Computed values

monoclinic PbMnBr<sub>2</sub>I<sub>2</sub> [#12] was studied in r2SCAN+D3(BJ) (remark: without LO-TO splitting), where its maximum zone-center phonon frequency (no LO-TO splitting) equals 162 1/cm. Within hybrid DFT (HSE06), tetragonal WNi<sub>3</sub>Ga<sub>2</sub> [#123] (remark: without LO-TO splitting) is found to have a maximum zone-center phonon frequency (no LO-TO splitting) of 237 1/cm. Within DFT (PBEsol), tetragonal Mn<sub>2</sub>GaGe [#107] (remark: without LO-TO splitting) is found to have a maximum zone-center phonon frequency (no LO-TO splitting) of 383 1/cm. Within DFT (PBEsol), Cs3TaS2Se2 [Fmm2] (+2% biaxial strain in the (001) plane) (remark: without LO-TO splitting) is found to have a maximum zone-center phonon frequency (no LO-TO splitting) of 427 1/cm.